DFT results

| Crystal | Space group | System | Theory | Surface energy [J/m2] | measured |
|---|---|---|---|---|---|
| Ba3Nb5O15 | P4/mbm | (101) surface, ending in O (out of NbO2) over Nb (out of NbO2), 2 O (out of NbO2), BaO2, NbO (out of NbO2), BaNbO3 and NbO2 | r²SCAN | 1.03 | - |
| Cu3O2(0001) surface | R-3m, rhombohedral | terminated by O over 3 Cu | r²SCAN | 0.30 | - |
| YFe2O4(01-15) surface | R-3m, rhombohedral | terminated by Fe over O, O and Y | r²SCAN | 1.09 | - |
| RuPdAl2 | P4/mmm | (110) surface, ending in RuPdAl2 over RuPdAl2 | r²SCAN | 2.01 | - |
| U2N2Se(10-10) surface | P-3m1, trigonal | terminated by a half layer of Se over UN | r²SCAN | 1.27 | - |
| ceria (CeO2) | Fm-3m | (111) surface, ending in O over Ce | r²SCAN | 0.86 | CeO2 (Fm-3m): mean surface energy = 0.86 J/m² (surface enthalpy, hydrated surface, averaged over facets, calorimetry on nanoparticles) |
| CsCl-type ZrCo(111) surface | - | terminated by a half layer of Co over Zr | r²SCAN | 2.32 | - |
| SrAg2MnV2O8(001) surface | C2/c, monoclinic | terminated by a half layer of SrO2 over V | r²SCAN+U | 0.71 | - |
| Sn2GeF8(100) surface | C2/m, monoclinic | terminated by Sn over 3 F | r²SCAN+rVV10 | 0.24 | - |
| Na2CdCl4(010) surface | Pbam, orthorhombic | terminated by Cl over Na | r²SCAN | 0.27 | - |
| CeAu4Cd2 | I4/mmm | (101) surface, ending in half a plane of Ce over Cd | r²SCAN | 1.02 | - |
| SrCuV2O7(100) surface | Pnma, orthorhombic | terminated by Sr over 2 O | r²SCAN | 0.48 | - |
| SrMgAu2Ga | I-4m2 | (001) surface, ending in half a plane of Sr over Au | r²SCAN | 0.99 | - |
| V2WO6 | P42/mnm | (100) surface, ending in 3 O over V2W | r²SCAN+U | 1.25 | - |
| BaZnSbF | P4/nmm | (100) surface, ending in BaZnSbF over BaZnSbF | r²SCAN | 0.54 | - |
| Ho2In(10-10) surface | P63/mmc, hexagonal | terminated by a half layer of Ho over HoIn | r²SCAN | 1.12 | - |